DFT results

HgTe in P3221 (+2% biaxial strain in the (0001) plane, other dimensions held) was studied in DFT (PBE), where its hole effective mass (harmonic mean over directions) equals 0.774 m_e, its energy difference ΔE with respect to the unstrained lattice equals 1.190 meV/atom and its average in-plane stress (σxx + σyy)/2 (tensile > 0) equals 0.268 GPa. As measured, unstrained HgTe (F-43m) has a hole mass of 0.5 m_e (density-of-states).

Within WC, ordered Cd0.5Zn0.5Te in R3m, #160 ((0001) biaxial strain, ε∥ = -3.6%, ε⊥ = 0) is found to have a hole effective mass (harmonic mean over directions) of 0.159 m_e.

ordered Ge0.25Sn0.75O2 in P312, #149 was studied in r2SCAN meta-GGA (remark: doubtful), where its hole effective mass (harmonic mean over directions) equals 4.710 m_e.

ordered Sn0.5Si0.5O2 in C2/m, #12 was studied in mBJ, where its hole effective mass (harmonic mean over directions) equals 1.855 m_e.

Within mBJ, MgSiAs2O8 in Amm2, #38 (under uniaxial strain of +2% in the [010] direction) (remark: doubtful) is found to have a hole effective mass (harmonic mean over directions) of 3.528 m_e.

Within DFT (PBEsol), SrO in P4/nmm, #129 is found to have a hole effective mass (harmonic mean over directions) of 1.426 m_e.

Within vdW-DF-cx, Rb2Te in P6_3/mmc, #194 (pressurized to 3 GPa) is found to have a hole effective mass (harmonic mean over directions) of 0.393 m_e.

Within DFT (PBEsol), Ga2Al5As7 in C2, #5 (+3% isotropic strain within the (100) plane) is found to have a hole effective mass (harmonic mean over directions) of 0.159 m_e, an energy difference ΔE with respect to the unstrained lattice of 14.16 meV/atom and an average in-plane stress (σxx + σyy)/2 (tensile > 0) of 3.246 GPa.

Within r2SCAN meta-GGA, SnGeN2 in Ima2 (+1% biaxial strain in the (001) plane) is found to have a hole effective mass (harmonic mean over directions) of 0.535 m_e.

Within r2SCAN meta-GGA, Nb2O5 in Pbam, #55 (remark: doubtful) is found to have a hole effective mass (harmonic mean over directions) of 4.020 m_e.

Within DFT (PBEsol), rutile SnO2 in P4_2/mnm, #136 is found to have a hole effective mass (harmonic mean over directions) of 1.368 m_e.

GeSi3O8 in P-4 (+3% uniaxial strain along [100]) was studied in GLLB-SC (remark: doubtful), where its hole effective mass (harmonic mean over directions) equals 4.718 m_e.

Within DFT (PBEsol), AlTaO4 in P-4m2, #115 (remark: doubtful) is found to have a hole effective mass (harmonic mean over directions) of 1.029 m_e.

K3Ta2NbO9 in P4/mmm (+6.75% shear strain between [100] and [001]) was studied in DFT (PBEsol) (remark: doubtful), where its hole effective mass (harmonic mean over directions) equals 1.435 m_e.

ordered Sc0.8Ga0.2N in Immm, #71 (using the Sc4InN5 cell parameters) was studied in DFT (PBEsol), where its hole effective mass (harmonic mean over directions) equals 0.401 m_e, its polycrystalline shear modulus in the Voigt-Reuss-Hill approximation equals 118.2 GPa, its VRH Young's modulus equals 287.4 GPa, its Poisson's ratio νH in the Hill approximation equals 0.216 and its polycrystalline longitudinal elastic wave velocity vl equals 8.381 km s⁻¹.

Y2GeSiO7 in Cm, #8 (-1% isotropic strain within the (010) plane) was studied in r2SCAN meta-GGA, where its hole effective mass (harmonic mean over directions) equals 3.211 m_e.